We ran r2SCAN+rVV10 on the clean AlN(10-10) surface (0.93 nm² cell) and found that its highest occupied level of the slab's upper half (relative to vacuum) is -5.83 eV and its lowest unoccupied level of the slab's upper half (relative to vacuum) is -2.68 eV.
We ran r2SCAN+rVV10 on a rearranged form of amorphous Si3N4 with NH2 and NH, after replacing 0.9 NH2 per nm² by Cl (1.16 nm² cell) (remark: one patch of a glass that a learned potential made) and found that its highest occupied level of the slab's upper half (relative to vacuum) is -5.26 eV and its lowest unoccupied level of the slab's upper half (relative to vacuum) is -0.93 eV.
We ran HSE06//r2SCAN+rVV10 on initially bare Si0.5Ge0.5(100), with buckled dimers (p(2×2)), after adsorbing 8.2 Br per nm² (1.23 nm² cell) (remark: a rebuilt layer, which a real surface needn't reach; one random arrangement of the alloy; r2SCAN+rVV10 missed its lab check on level shifts) and found that its highest occupied level of the slab's upper half (relative to vacuum) is -6.02 eV and its lowest unoccupied level of the slab's upper half (relative to vacuum) is -4.72 eV.
When a rearranged model of OH-containing a-Al2O3 with HCl adsorbed at an areal density of 3.6 nm⁻² (1.11 nm² cell) is calculated with HSE06//r2SCAN+rVV10 (remark: a rebuilt layer, which a real surface needn't reach; one patch of a glass that a learned potential made), the highest occupied level of the slab's upper half (relative to vacuum) is -8.69 eV and the lowest unoccupied level of the slab's upper half (relative to vacuum) is -2.47 eV.
We ran r2SCAN+rVV10 on a rearranged form of amorphous HfO2 with F, after adsorbing 0.8 HF per nm² (1.20 nm² cell) (remark: one patch of a glass that a learned potential made) and found that its highest occupied level of the slab's upper half (relative to vacuum) is -7.43 eV and its lowest unoccupied level of the slab's upper half (relative to vacuum) is -3.13 eV.
When a rearranged form of bare β-Ga2O3(010), after adsorbing 7.3 HBr per nm² (1.37 nm² cell) is calculated with r2SCAN+rVV10 (remark: a rebuilt layer, which a real surface needn't reach), the highest occupied level of the slab's upper half (relative to vacuum) is -7.47 eV and the lowest unoccupied level of the slab's upper half (relative to vacuum) is -4.49 eV.
We ran HSE06//r2SCAN+rVV10 on Si(110):H, one H on each top Si atom, after substituting F for 7.2 H per nm² (1.25 nm² cell) (remark: r2SCAN+rVV10 missed its lab check on level shifts) and found that its highest occupied level of the slab's upper half (relative to vacuum) is -6.37 eV and its lowest unoccupied level of the slab's upper half (relative to vacuum) is -4.76 eV.
When initially bare monoclinic ZrO2(-111), after replacing 5.3 O per nm² by S (1.33 nm² cell) is calculated with r2SCAN+rVV10, the highest occupied level of the slab's upper half (relative to vacuum) is -6.69 eV and the lowest unoccupied level of the slab's upper half (relative to vacuum) is -4.23 eV.
We ran HSE06//r2SCAN+rVV10 on initially bare (110)-oriented rutile TiO2 after replacement of 5.2 × 10¹⁴ O atoms/cm² with 2 F per atom removed (1.15 nm² cell) (remark: sensitive to the slab's thickness) and found that its highest occupied level of the slab's upper half (relative to vacuum) is -10.03 eV and its lowest unoccupied level of the slab's upper half (relative to vacuum) is -6.46 eV.
We ran HSE06//r2SCAN+rVV10 on a previously adsorbate-free noncrystalline InGaZnO4 surface carrying 15.5 hydrogen adatoms per square nanometer (1.16 nm² cell) (remark: a rebuilt layer, which a real surface needn't reach; electrons probably enter the slab's conduction band, so it's sensitive to the cell and method; one patch of a glass that a learned potential made) and found that its highest occupied level of the slab's upper half (relative to vacuum) is -4.55 eV and its lowest unoccupied level of the slab's upper half (relative to vacuum) is -3.94 eV.
When the otherwise clean, siloxane-terminated (0001) surface of α-quartz SiO2 at an adsorbed HF coverage of 0.7 nm⁻² (1.44 nm² cell) is calculated with r2SCAN+rVV10 (remark: a rebuilt layer, which a real surface needn't reach), the highest occupied level of the slab's upper half (relative to vacuum) is -8.59 eV and the lowest unoccupied level of the slab's upper half (relative to vacuum) is -2.25 eV.
We ran r2SCAN+rVV10 on pristine GaN(10-10) after adsorption of 6.1 HCl/nm² (0.99 nm² cell) and found that its highest occupied level of the slab's upper half (relative to vacuum) is -7.07 eV and its lowest unoccupied level of the slab's upper half (relative to vacuum) is -4.17 eV.